crystal  case  theory  remark  relative energy of the final state (zero: separated neutral site and H2O gas molecule) [eV]
normal C-O bond in the near-interface region of the SiO2/4H-SiC(1-100) stack  0.4 Å into the amorphous SiO2 from interface 1, total charge 0, reaction: C-O + H2O → C-OH + H-O  r2SCAN  one path at one site in one model; may include a change elsewhere in the stack; the products have a lower arrangement; not checked against measurements  0.91